Simulation summary

According to HSE06, an O vacancy near the interface of amorphous Al2O3 on the (001) surface of bixbyite In2O3 (5.2 Å from interface 1 in a-Al2O3, coordinated by 3 Al) (remark: one site in one model; the defect moves or rebonds away from this site; a nearby site is lower; a lower state of another sort isn't counted; not converged with the cell's size; a lower structure may be missing; this method missed its lab check) has a position of the +2/+1 defect level above the bixbyite In2O3 valence band maximum of 2.34 eV, a transition level below conduction band of bixbyite In2O3 (+2/+1) of 0.26 eV, a thermodynamic transition level ε(+2/+1) relative to the valence band maximum of amorphous Al2O3 of 2.30 eV and a trap level (+2/+1) below EC of a-Al2O3 of 3.14 eV.